First-principles data

The (100) face of AlZrTaO6 (aluminum zirconium tantalum oxide) in P42nm, #102 (9.3 Å thick layer) was studied in DFT-LDA, where its calculated minimum direct band gap equals 2.920 eV.

A neutral Au vacancy in CaAuBi in Cmc21 (24-atom cell) was studied in r²SCAN+D3(BJ)-ATM (remark: doubtful: the average over energy may be far from the value at the Fermi level itself, and can even change the other way), where its electronic density of states near the Fermi level (within about 0.4 eV) equals 0.154 states/eV per atom.

A substitutional Cr impurity at the Mo site (site 2 of 2) in Cu3Mo2O9 (copper molybdenum oxide) in P-1, #2 (1 out of 4) was studied in PBEsol+DMFT, where its maximum long-time d-shell magnetic moment in the paramagnetic phase equals 0.859 Bohr magnetons and its max. d-shell μ_inst equals 1.658 Bohr magnetons.

Within DFT-LDA, a substitutional Zn impurity at the Ga site in TlGaF6 (thallium gallium fluoride) in R-3, #148 (1 out of 4) is found to have a M_tot per cell of 0.996 Bohr magnetons and a maximum local spin moment of 0.215 Bohr magnetons.